Calculations on TaW (space group P2$_1$/m) with DFT-r2SCAN yield a real relative permittivity (n² − k²) at 633 nm of -1.9.
With DFT-r2SCAN, we obtain for La$_2$RhCu (space group P2$_1$/m) a real relative permittivity (n² − k²) at 633 nm of -0.48.
Calculations on Co3GaAl2 (space group P4/mmm) with DFT-r2SCAN yield a real relative permittivity (n² − k²) at 633 nm of 1.9.
Calculations on TmNi2Ge2 (space group I4/mmm) with DFT-r2SCAN yield a real relative permittivity (n² − k²) at 633 nm of -0.85.